[hybrid DFT (HSE06)] Au1 Ba1 I3 (P4/nmm): calculated E_g^dir = 3.57 eV, ρ = 4.98 g/cm3, signed distance to the hull of all other phases (positive above) = 46 meV/atom
[DFT (r2SCAN)] Gd2 O1 (R3̄m): calculated E_g^dir = 0.86 eV
[hybrid DFT (HSE06)] Co1 Li1 S2 (P3̄m1): calculated E_g^dir = 2.52 eV
[DFT (r2SCAN)] Cl4 Mn1 Na2 (Pbam): calculated E_g^dir = 3.74 eV
[DFT-PBE] B1 Lu3 O6 (P6₃/m): calculated E_g^dir = 4.03 eV
[DFT (r2SCAN)] perovskite YMnO₃: calculated E_g^dir = 1.15 eV [measured: YMnO3 (hexagonal, P63cm): optical gap 1.28 eV (single crystal, 298 K, absorption edge)]
[HSEsol] defect chalcopyrite HgAl2Se4 (I-4): calculated E_g^dir = 2.43 eV, ρ = 5.38 g/cm3, signed distance to the hull of all other phases (positive above) = -17 meV/atom [measured: HgAl2Se4 (spinel, Fd-3m): density 6.06 g/cm³ (metastable high-pressure phase, X-ray density)]
[DFT (r2SCAN)] Li2 Lu1 O4 Sc1 (I4̄m2): calculated E_g^dir = 4.37 eV